Computed values

crystal	symmetry	system	functional	remark	result
C5 Si4 W1	R3m, No. 160	neutral Si vacancy (V_Si) (site 2 of 4), 40 atoms per supercell	PBEsol	-	density of states N(E) averaged over approximately EF ± 0.4 eV 0.246 states/eV per atom
Au1 Hf1 N1	I4/mmm, No. 139	(100) facet, film thickness 7.7 Å	mBEEF	doubtful: it includes the strain energy of another functional's geometry	surface energy σ 1.46 J/m^2
KBr2	C2/m	-	r2SCAN	-	average volume per atom 38.9 Å³ per atom
Ru3Pd2Ni3Ge8	Pm	-	HSE06	-	density of states N(E) averaged over approximately EF ± 0.4 eV 0.172 states/eV per atom
K1 Na1 Pd1 Se2	Cmc21, No. 36	(110) facet, film thickness 7.1 Å	PET-OMAD-S (machine-learned potential)	-	surface energy σ 0.80 J/m^2
Ag7 Cu2	C2/m, No. 12	neutral Cu vacancy (V_Cu), Cu-rich limit, 36-atom supercell	PET-MAD-S 1.6 (machine-learned potential)	-	ΔEf 0.48 eV
Al2 Ca1 Mg1 Pt2	P-3m1, No. 164	(10-10) facet, film thickness 7.6 Å	MACE-MPA-0 (machine-learned potential)	-	surface energy σ 1.42 J/m^2
RhZnSb	F-43m	Si substituting for Sb, 1 in 8	r2SCAN	-	unit cell dimension a 6.034 Å; ⟨d⟩ from the doped site to its 4 NNs 2.435 Å; lattice volume change on a per-atom basis -2.091 %